Ge3CdS2Te2 (space group P4/mmm) / DFT-PBE / density ρ 5.531 g/cm3 / mean nearest-neighbor separation 2.850 Å / cell parameter a 4.074 Å / lattice parameter c 11.75 Å / average nearest-neighbor distance at the 6-coordinate Ge site 2.885 Å